- shorted MIM capacitor with a wurtzite GaN(0001) layer and SrMoO$_{3}$(001) electrodes (MoO$_{2}$ termination), abrupt single-domain model, 8 cation planes across the film, cubic perovskite SrMoO$_{3}$ lattice-matched to the film by strain: r2SCAN+rVV10 (remark: the same calculation in HSE06 missed its lab check; a band edge is near the Fermi level in r2SCAN+rVV10, so carriers may spill into the film; in GaN, electron barriers came out too high and hole barriers too low) electron Schottky barrier height with polarization pointing away from the interface 1.48 eV, electron barrier height for polarization directed toward the interface 0.28 eV, E$_{F}$ − E$_{V}$ at the interface that the polarisation points away from 0.85 eV, p-type Schottky barrier with polarisation pointing towards the interface 2.06 eV
- N$_{2}$O on fluorinated anatase-phase TiO$_{2}$(101) with terminal and bridging F densities of 5.2 and 5.2 nm⁻², molecular adsorption, coverage 0.86 nm⁻²: r2SCAN+rVV10 (remark: not checked against measurements) adsorption energy E$_{ads}$ (negative = exothermic) -0.24 eV